Simulation summary

With r2SCAN + SOC + Boltzmann transport with a constant mean free path, we obtain for tetragonal Nb5Sb4 (space group I4/m) (geometry optimized at the r²SCAN level) (remark: the same calculation in r2SCAN missed its lab check) a nH(295 K) from the magnitude of the mean Hall coefficient of 1.04 ×10²² cm⁻³ and a Hall-effect mobility at 295 K per nm of carrier mean free path of 2.28 cm²/(V s).

With PBEsol + Boltzmann transport with a constant mean free path, we obtain for orthorhombic La3Sn5 (space group Cmcm) (r2SCAN cell and atomic positions, with c > a > b) (remark: the same calculation in r2SCAN missed its lab check) a nH(295 K) from the magnitude of the mean Hall coefficient of 1.17 ×10²² cm⁻³ and a Hall-effect mobility at 295 K per nm of carrier mean free path of 2.01 cm²/(V s).

With PBEsol + Boltzmann transport with a constant mean free path, we obtain for La3Ni4Ga2 (space group C2/m) (r2SCAN structure, axes b < c < a) (remark: the same calculation in r2SCAN missed its lab check) a nH(295 K) from the magnitude of the mean Hall coefficient of 4.43 ×10²² cm⁻³ and a Hall-effect mobility at 295 K per nm of carrier mean free path of 0.802 cm²/(V s).

With r2SCAN + SOC + Boltzmann transport with a constant mean free path, we obtain for Sc2Ni2In (space group P4/mbm) (r2SCAN structure) (remark: the same calculation in r2SCAN missed its lab check; so anisotropic that a polycrystal's value can lie far from the mean) a nH(295 K) from the magnitude of the mean Hall coefficient of 1.73 ×10²² cm⁻³ and a Hall-effect mobility at 295 K per nm of carrier mean free path of 1.97 cm²/(V s).